First-principles data

hydroxylated α-Al$_2$O$_3$(0001) slab bearing 15.3 bridging OH per square nanometer of surface, band of the Al-O stretch of OH bonded to two Al (mixed with the motion of the slab's own bonds; one mode per cell) at the reacting site after the step O-HfCl3* + H2O → O-HfCl2(OH)* + HCl (earlier: HfCl4 binds at O-H and loses Cl as HCl), simulation cell of 1.4 nm² | rev-vdW-DF2 (remark: the product may have lower forms) | average length of the stretching bonds 1.811 Å
hydroxylated bixbyite In$_2$O$_3$(111) surface with 3.4 bridging OH/nm², band of the antisymmetric Mo-O stretch of O bonded to In and Mo (2 modes per cell) at the reacting site after the step O-H* + MoO2Cl2 → O-MoO2Cl* + HCl, simulation cell of 1.8 nm² | GGA-PBEsol (remark: the product may have lower forms) | average length of the stretching bonds 1.735 Å
β-Si$_3$N$_4$(0001) with NH$_2$ and NH coverages of 6.0 and 6.0 nm⁻², band of the antisymmetric C-H stretch of CH3 bonded to C (4 modes per cell) at the reacting site after the step N-H* + Hf(MeCp)2Me(OMe) → N-Hf(MeCp)2(OMe)* + CH4, simulation cell of 1.5 nm² | rev-vdW-DF2 (remark: the product may have lower forms) | average length of the stretching bonds 1.102 Å
otherwise H-terminated Si(001)-2×1, band of the Si-Cl stretch of Cl bonded to Si (mixed with the motion of the slab's own bonds; 2 modes per cell) at the reacting site after the step SiH2Cl2(g) → SiH2Cl* + Cl* (at the two atoms of one dimer (bare Si and bare Si)), simulation cell of 2.4 nm² | rev-vdW-DF2 (remark: the product may have lower forms) | average length of the stretching bonds 2.091 Å
amorphous SiO2 with 4.1 OH per nm², band of the O-H stretch of hydrogen-bonded OH bonded to Si (the highest in wavenumber of 3 such; one mode per cell) at the reacting site before the step O-H* + HfCl4 → O-HfCl3* + HCl, 1.5 nm² cell | GGA-PBEsol (remark: one small patch, and a learned potential made the glass) | average length of the stretching bonds 0.984 Å
clean (0001) surface of ruthenium, band of the symmetric C-H stretch of CH3 bonded to three Ru (one mode per cell) at the reacting site before the step Me* + H* → CH4 (earlier: CH4 dissociates at a bond to H), simulation cell of 1.0 nm² | r2SCAN+rVV10 | average length of the stretching bonds 1.121 Å | Cartesian spring constant between the bonded atoms along the internuclear axis 23.8 eV/Å²
hydroxylated m-HfO$_2$($\bar{1}$11) with 2.3 terminal and 2.3 bridging OH groups per nm², band of the Hf-O stretch of O bonded to C and Hf (mixed with the antisymmetric Hf-O stretch of O bonded to C and two Hf; one mode per cell) at the reacting site after the step O-H* + Hf(OMe)4 → O-Hf(OMe)3* + MeOH, simulation cell of 1.3 nm² | rev-vdW-DF2 (remark: the product may have lower forms) | average length of the stretching bonds 1.943 Å
bare Ge(100), with buckled dimers (p(2×2)), band of the Ge-Cl stretch of Cl bonded to Ge (one mode per cell) at the reacting site after the step HfCl4 → HfCl3* + Cl*, 1.3 nm² cell | rev-vdW-DF2 (remark: the product may have lower forms) | average length of the stretching bonds 2.231 Å